Computed values

With r2SCAN, we obtain for an H atom (neighbours In at 1.71 Å (which has 3 O); nearest O at 2.70 and 3.15 Å) at interstitial H (charge -1; as H on metal; nearest metals In at 1.7 Å, Zn at 2.8 Å, Ga at 3.6 Å and Ga at 3.8 Å) in low-density amorphous InGaZnO4 (4.75 g/cm³) (remark: such values missed their lab check, which had only other elements; a learned potential made the glass; usually not the lowest form at this charge) a ²H quadrupolar coupling constant (C_Q) of 0.066 MHz and a quadrupole asymmetry parameter η of 0.02.